DFT results

Task: estimate the TASK result for a C vacancy near the SiO2/4H-SiC interface on the polar faces (model 3) (5.8 Å inside 4H-SiC from interface 2, where its C face (000-1) meets SiO2, site bonded to 4 Si) (remark: one site in one model; shallow levels aren't counted).
Answer: stable charge state in the p-type limit (E_F at the top of the 4H-SiC valence band) 2 e and lowest-formation-energy charge state at the 4H-SiC conduction band minimum -2 e